Ca₂Ti₃O₈ [C2/m]; GGA-PBEsol; mean distance from Ti to its 6 nearest neighbours: 1.968 Å